DFT results

Mg2Rh3Zn (Cmmm), (110) surface, ending in half a plane of Rh over Mg, Rh and Zn
functional: r²SCAN
workfunction: 4.02 eV

(101) YPt$_{3}$B surface (P4mm, #99), outermost layer a half layer of YPt, subsurface B
functional: r²SCAN
workfunction: 3.83 eV

(111) La$_{4}$PTe$_{2}$S surface (P2/m, #10), outermost layer 2 La, subsurface PTe$_{2}$S
functional: r²SCAN+rVV10
workfunction: 2.68 eV

(10$\bar{1}$1) Pr$_{3}$TiSb$_{5}$ surface (P6$_{3}$/mcm, #193), outermost layer a half layer of TiSb$_{2}$, subsurface Pr
functional: r²SCAN+rVV10
workfunction: 4.25 eV

Ta6C3N (R3), (0001) surface, ending in C over 3 Ta, C and C
functional: r²SCAN
workfunction: 4.99 eV

CuGePSe (R3m), (0001) surface, ending in P over Ge
functional: r²SCAN
workfunction: 5.06 eV

(10$\bar{1}$1) La$_{8}$IrSe$_{4}$S$_{3}$ surface (R$\bar{3}$m, #166), outermost layer 2 Se (out of Se$_{2}$S$_{2}$), subsurface 4 La
functional: r²SCAN+rVV10
workfunction: 4.04 eV

(10$\bar{1}$0) C40 tantalum digermanide surface, outermost layer a half layer of Ta, subsurface 2 Ge
functional: r²SCAN
workfunction: 4.27 eV

(10$\bar{1}$0) D019 Mg$_{3}$Sn surface, outermost layer 2 Mg, subsurface MgSn
functional: r²SCAN
workfunction: 3.67 eV

(001) BaPd$_{2}$Sb$_{2}$ surface (P4/nmm, #129), outermost layer Ba, subsurface Sb
functional: r²SCAN
workfunction: 1.64 eV

(310) Ba$_{3}$Ta$_{4}$O$_{12}$ surface (Im$\bar{3}$m, #229), outermost layer BaTa$_{2}$O$_{2}$, subsurface 4 O
functional: r²SCAN
workfunction: 2.26 eV

Zr4RhIr (I422), (110) surface, ending in 2 Zr over Zr
functional: r²SCAN
workfunction: 3.42 eV